DFT results

rMS-RPBEl gives CrNaSe2 [R3m, rhombohedral] (remark: doubtful: it includes the strain energy of another functional's geometry) a formation energy of -0.86 eV/atom.

DFT (PBEsol) predicts that a neutral Va_Li center in GaLiI4 [I-4, tetragonal] (48-atom cell) has a net spin moment of the cell of 0.976 μB and a largest spin moment on one atom of 0.091 μB.